Simulation summary

CsRb2InCl4 (space group P2/m) | r²SCAN+rVV10 | formation energy per atom -1.93 eV per atom
Ba-Au-Pb compound Ba2Au3Pb (space group Pmm2) | BLYP | formation energy per atom -0.78 eV per atom
MgZnAl (space group P-62m) | r²SCAN-L | formation energy per atom -0.06 eV per atom
Sr4CaO5 (space group I4/m) | r2SCAN | formation energy per atom -3.01 eV per atom
ordered Mg0.25Cd0.5Zn0.25S (space group R3m) | PBEsol | formation energy per atom -0.86 eV per atom
Nb2Ta3 (space group C2/m) | HSE06 | formation energy per atom -0.01 eV per atom
Sr-Y-Al-Ga compound SrYAlGa3 (space group R3m) | vdW-DF2 | formation energy per atom -0.34 eV per atom
potassium tantalum nitride (KTaN2) (space group I-42d) | PBEsol+SOC (remark: doubtful: it includes the strain energy of another functional's geometry) | formation energy per atom -0.97 eV per atom
ordered LaZn0.5Cd0.5 (space group Pmm2) | HSE06 | formation energy per atom -0.34 eV per atom
CaScLiS3 (space group C2/m) | PBEsol | formation energy per atom -1.93 eV per atom
Ti-Mo-Cu compound Ti3MoCu2 (space group P-3m1) | rev-vdW-DF2 (remark: doubtful: it includes the strain energy of another functional's geometry) | formation energy per atom -0.12 eV per atom
lithium scandium telluride (LiScTe2) (space group P-3m1) | rSCAN | formation energy per atom -1.39 eV per atom
HfIrCu4 (space group F-43m) | SCAN | formation energy per atom -0.31 eV per atom
mercury lead chloride (HgPb2Cl4) (space group C2/m) | vdW-DF2 | formation energy per atom -1.23 eV per atom
cobalt aluminum silicide (Co2Al3Si) (space group Pn-3m) | GAM | formation energy per atom 0.08 eV per atom
Mg5ZrPd3Zn3 (space group Imm2) | vdW-DF-cx (remark: doubtful: it includes the strain energy of another functional's geometry) | formation energy per atom -0.39 eV per atom